the polar Pca2₁ phase of HfO2 with 6.25 cat.% La and compensating vacancies on 1.56% of O sites, the La filling adjacent cation planes perpendicular to b in turn (unclamped Hf30La2O63 supercell, homogeneous polarization inversion that interconverts the polar and nonpolar layers) was studied in DFT-PBEsol (remark: not checked against measurements), where its E_reversed − E_initial (dopants fixed in place) equals 15.5 meV per formula unit and its half of the polarisation reversal 2P_s along the c-axis equals 48.4 μC/cm2.

the polar Pca2₁ phase of Hf0.5Zr0.5O2 with 6.25 cat.% Sn (Hf15Zr15Sn2O64 SQS (one configuration), (001) film strained biaxially by -2%, collective polarization reversal, anions crossing the cation planes, Pbcm-mediated) was studied in DFT-PBEsol (remark: not checked against measurements), where its E_reversed − E_initial (dopants fixed in place) equals 0.5 meV per formula unit and its half of the polarisation reversal 2P_s along the c-axis equals 66.8 μC/cm2.

Na-B co-doped wurtzite ZnO with 16.7% Na and 16.7% B on the cation sites (zero pressure, single Zn32Na8B8O48 SQS realization, uniform (no nucleation or domain walls) switching through the layered hexagonal structure) was studied in DFT-PBEsol (remark: not checked against measurements), where its E_reversed − E_initial (dopants fixed in place) equals 7.9 meV per formula unit and its half of the polarisation reversal 2P_s along the c-axis equals 88.7 μC/cm2.

Within DFT-PBEsol, Pca2₁ HfO2 with Mg on 6.25% and Mo on 6.25% of the cation sites (stress-free, one SQS (Hf28Mg2Mo2O64), homogeneous switching, polar layers become spacers and spacers become polar) (remark: not checked against measurements) is found to have an E_reversed − E_initial (dopants fixed in place) of 3.6 meV per formula unit and a half of the polarisation reversal 2P_s along the c-axis of 53.9 μC/cm2.

the polar Pca2₁ phase of HfO2 with 12.5 cat.% Ce ((001) thin film, in-plane biaxial strain +2%, one Hf28Ce4O64 quasirandom supercell, homogeneous ferroelectric switching with the path passing through the tetragonal polymorph) was studied in DFT-PBEsol (remark: not checked against measurements; the tetragonal structure is distorted), where its E_reversed − E_initial (dopants fixed in place) equals 2.5 meV per formula unit and its half of the polarisation reversal 2P_s along the c-axis equals 42.2 μC/cm2.

polar orthorhombic (Pca21) HfO2 with N on 1.56% of the anion sites and H on 1.56% of the anion sites (stress-free, Hf32O62NH cell, uniform polarization reversal with the polar and spacer layers swapping roles) was studied in DFT-PBEsol (remark: not checked against measurements), where its E_reversed − E_initial (dopants fixed in place) equals 17.4 meV per formula unit and its half of the polarisation reversal 2P_s along the c-axis equals 54.1 μC/cm2.

Within r2SCAN+rVV10, polar orthorhombic (Pca21) HfO2 with Sr on 3.12% of the cation sites and Nb on 6.25% of the cation sites (stress-free, one quasi-random Hf29Nb2SrO64 cell, uniform polarization reversal with the polar and spacer layers swapping roles) (remark: not checked against measurements) is found to have an E_reversed − E_initial (dopants fixed in place) of -1.0 meV per formula unit and a half of the polarisation reversal 2P_s along the c-axis of 54.2 μC/cm2.

polar orthorhombic (Pca21) HfO2 with Cr on 12.5% of the cation sites and compensating vacancies on 3.12% of the O sites (stress-free, one SQS (Hf28Cr4O62), homogeneous switching, polar layers become spacers and spacers become polar) was studied in r2SCAN+rVV10 (remark: not checked against measurements), where its E_reversed − E_initial (dopants fixed in place) equals 38.5 meV per formula unit and its half of the polarisation reversal 2P_s along the c-axis equals 44.5 μC/cm2.

Within r2SCAN+rVV10, HfO2:(Y,H) in the polar Pca2₁ phase, 3.12% cation-site Y and 1.56% anion-site H (stress-free, one SQS (Hf31YO63H), homogeneous switching, polar layers become spacers and spacers become polar) (remark: not checked against measurements) is found to have an E_reversed − E_initial (dopants fixed in place) of 11.0 meV per formula unit and a half of the polarisation reversal 2P_s along the c-axis of 52.5 μC/cm2.

polar orthorhombic (Pca21) Hf0.5Zr0.5O2 with Er on 6.25% of the cation sites and compensating vacancies on 1.56% of the O sites ((001) epitaxial film, biaxial strain of +2%, alloy modelled by one Hf15Zr15Er2O63 SQS, spatially uniform switching where the spacer layers turn polar and the polar layers turn into spacers) was studied in r2SCAN+rVV10 (remark: not checked against measurements), where its E_reversed − E_initial (dopants fixed in place) equals 8.3 meV per formula unit and its half of the polarisation reversal 2P_s along the c-axis equals 41.7 μC/cm2.

Pca2₁ ZrO2 with Y on 6.25% and V on 6.25% of the cation sites (zero external stress, single Zr28Y2V2O64 SQS cell, concerted ferroelectric switching via tetragonal geometry) was studied in DFT (LDA) (remark: not checked against measurements), where its E_reversed − E_initial (dopants fixed in place) equals -1.7 meV per formula unit and its half of the polarisation reversal 2P_s along the c-axis equals 46.5 μC/cm2.

Within DFT-PBEsol, Pca2₁ HfO2 with Sr on 3.12% and W on 3.12% of the cation sites (stress-free, one SQS (Hf30SrWO64), homogeneous switching, polar layers become spacers and spacers become polar) (remark: not checked against measurements) is found to have an E_reversed − E_initial (dopants fixed in place) of 0.9 meV per formula unit and a half of the polarisation reversal 2P_s along the c-axis of 53.3 μC/cm2.